{"formula": "yttrium nickel osmium silicide Y2NiOs3Si4", "sg": "P-4m2, tetragonal", "xc": "r²SCAN", "shear modulus G [GPa]": 92, "Young's modulus of elasticity [GPa]": 234}
{"formula": "scandium nickel silicide Sc3Ni8Si4", "sg": "Fm-3m, cubic", "xc": "r²SCAN", "shear modulus G [GPa]": 74, "Young's modulus of elasticity [GPa]": 195}